polar orthorhombic (Pca21) Hf₀.₅Zr₀.₅O₂ with Cd on 9.38% of the cation sites and compensating vacancies on 4.69% of the O sites, stress-free, one quasi-random Zr15Hf14Cd3O61 cell by r²SCAN+rVV10 (remark: the polar phase is strongly distorted; a more distorted form of the stress-free polar phase is lower) -> effective coordination number around Cd 5.9, mean interatomic distance from Cd to its bonded neighbors 2.297 angstrom, effective coordination number around Hf 6.5, mean interatomic distance from Hf to its bonded neighbors 2.122 angstrom, effective coordination number around Zr 6.4, mean interatomic distance from Zr to its bonded neighbors 2.135 angstrom
Hf₀.₅Zr₀.₅O₂ + 6.25 at.% Cd (cation basis), orthorhombic Pbca, antipolar, with 3.12% of O sites empty to balance the dopant charge, stress-free, one quasi-random Hf15Zr15Cd2O62 cell by r²SCAN+rVV10 -> effective coordination number around Cd 5.3, mean interatomic distance from Cd to its bonded neighbors 2.272 angstrom, effective coordination number around Hf 6.6, mean interatomic distance from Hf to its bonded neighbors 2.123 angstrom, effective coordination number around Zr 6.7, mean interatomic distance from Zr to its bonded neighbors 2.146 angstrom